{"formula": "bare Cu(111)", "case": "Ge atom (bonded to 4 F, and to Cu of the surface) of intact adsorbed GeF4, coverage 1.14 per nm²", "xc": "r2SCAN ΔSCF on r2SCAN+rVV10 geometries", "remark": "its lab check passed, but had no case like this; a 3p hole stands in for the 3d one; at best metastable, as a reacted form is lower", "Ge 3d5/2 core-level binding energy (CLBE, Fermi-level reference, aligned to one measured peak) [eV]": 30.04}
{"formula": "MoSi2-type Ti2Zn", "xc": "r2SCAN+rVV10//rev-vdW-DF2", "remark": "not checked against measurements", "formation free energy at 200 °C including harmonic vibrational contributions [eV/atom]": -0.182, "formation free energy at 300 °C including harmonic vibrational contributions [eV/atom]": -0.180, "formation free energy at 400 °C including harmonic vibrational contributions [eV/atom]": -0.177}
{"formula": "free pair of neutral zinc and cesium atoms", "case": "lowest state found, E(AB) − E(A) − E(B)", "xc": "scalar-relativistic ωB97M-V", "remark": "not checked against measurements", "E_int at R = 0.7 Å [eV]": 775.4, "E_int at R = 0.8 Å [eV]": 469.0, "E_int at R = 0.9 Å [eV]": 286.1, "E_int at R = 1 Å [eV]": 179.1, "E_int at R = 1.1 Å [eV]": 116.0, "E_int at R = 1.2 Å [eV]": 77.57}
{"formula": "amorphous multicomponent oxide with In, Ga and Zn cations in a mole ratio of 5:1:3", "case": "O atom (bonded to 2 In and 2 Zn; 3.09 Å from the defect) at an O vacancy holding one H (charge -1; as H on metal; the missing O was bonded to 2 In, 1 Ga and 1 Zn; nearest metals Ga at 2.0 Å, In at 2.2 Å, In at 2.2 Å, Zn at 2.3 Å and In at 3.4 Å)", "xc": "HSE06 on r2SCAN geometries", "remark": "such values missed their lab check; a learned potential made the glass; it may ionize in a larger cell; metals trap two of the electrons, and in HSE06 such forms are almost never as stable as charge +1", "oxygen-17 quadrupolar coupling C_Q [MHz]": 1.38}
{"formula": "Mo in place of one Ru atom 4.3 Å below the Al-terminated RuAl(100) surface", "xc": "rev-vdW-DF2", "remark": "this method missed its lab check on pure metals", "Mo_Ru defect formation energy with chemical potentials from solid Mo and solid Ru [eV]": 1.07}
{"formula": "zinc oxide", "case": "S_O-Sn_Zn associate, charge +2, atom: Sn with 4 O at 2.00 to 2.15 Å and 1 S at 2.41 Å, part of the defect", "xc": "HSE06 ΔSCF on r2SCAN geometries", "remark": "such values missed their lab check, which had only other elements", "Sn 3d core-level shift with respect to Sn_Zn in the +2 charge state [eV]": -0.60}
{"formula": "alpha-Al2O3", "sg": "R-3c", "case": "interstitial Si, charge +4, no free-carrier scattering, 1e20 defects/cm³", "xc": "r2SCAN + T-matrix and Boltzmann transport", "remark": "this method missed its lab check on dopants that give free carriers; the defect's scattering is probably a little low", "phonon thermal conductivity normal to the c-axis at 300 K [W/m·K]": 27.8, "lattice contribution to the thermal conductivity in the c direction at 300 K [W/m·K]": 28.6}
{"formula": "hydroxylated monoclinic HfO2(-111) surface (2.3 terminal OH/nm², 2.3 bridging OH/nm²)", "case": "Cl atom (in Cl3Ti; bonded to Ti) of the adsorbed product of the step O-H* + TiCl4 → O-TiCl3* + HCl, areal coverage of 0.76 per square nanometer", "xc": "r2SCAN+rVV10", "remark": "the product may have lower forms", "Cl–Ti bond length [angstrom]": 2.24, "height along the surface normal, measured from the adsorbate-free slab's topmost heavy atom [angstrom]": 3.0}